DFT results

CH3 adsorbed on Al/Ni-terminated NiAl(110) precovered with 7.5 CH3 per nm², 0.94 nm² cell by rev-vdW-DF2 (remark: the layer rearranges into a lower form than its reference) => net Bader charge on the adsorbate -0.55 e, work function change on adsorption -0.16 eV, highest harmonic wavenumber of the adsorbate 2911 cm-1
SiHCl2 adsorbate on Si-terminated Mo3Si(110) bearing 8.9 Cl atoms nm⁻², slab area 1.35 × 10⁻¹⁴ cm² per cell by rev-vdW-DF2 (remark: the layer rearranges into a higher form than its reference, and a lower one may exist) => net Bader charge on the adsorbate -0.23 e, work function change on adsorption -0.20 eV, highest harmonic wavenumber of the adsorbate 1640 cm-1
Al(CH3) adsorbed on Al-terminated γ-TiAl(110) precovered with 11.0 C per nm², 1.37 nm² cell by rev-vdW-DF2 (remark: the surface itself rearranges; the layer rearranges into a lower form than its reference; may include a further rebuilding of the surface) => net Bader charge on the adsorbate 0.96 e, work function change on adsorption -0.04 eV, highest harmonic wavenumber of the adsorbate 3014 cm-1
NH2 on F-precovered Ru(0001) (11.8 F/nm²), slab area 1.02 × 10⁻¹⁴ cm² per cell by rev-vdW-DF2 => net Bader charge on the adsorbate -0.08 e, work function change on adsorption -0.36 eV, highest harmonic wavenumber of the adsorbate 3256 cm-1
Al(CH3)3Cl adsorbed on Al/Cu-terminated θ-CuAl2 (101) slab by rev-vdW-DF2 => net Bader charge on the adsorbate -0.84 e, work function change on adsorption (one adsorbate per 1.41 nm²) 0.20 eV, highest harmonic wavenumber of the adsorbate 3017 cm-1
SiH2I on silicon-terminated tetragonal MoSi2(112) with a pre-existing C6H6 coverage of 1.8 per nm², slab area 1.65 × 10⁻¹⁴ cm² per cell by rev-vdW-DF2 => net Bader charge on the adsorbate -0.32 e, work function change on adsorption 0.15 eV, highest harmonic wavenumber of the adsorbate 2057 cm-1
Ni(CH2CHCH2)Cp adsorbed on Ni/Si-terminated NiSi(111) precovered with 2.6 N(CH3)2 per nm², slab area 1.16 × 10⁻¹⁴ cm² per cell by rev-vdW-DF2 => net Bader charge on the adsorbate -1.00 e, work function change on adsorption 0.23 eV, highest harmonic wavenumber of the adsorbate 3135 cm-1
acetic acid adsorbed on hydroxylated monoclinic ZrO2(001), with 7.5 bridging OH per nm², non-dissociative adsorption, θ = 0.93 nm⁻² by r2SCAN+rVV10 (remark: at best metastable, as a reacted form is lower in r2SCAN+rVV10) => net Bader charge on the adsorbate 0.00 e, vacuum level shift on adsorption -0.50 eV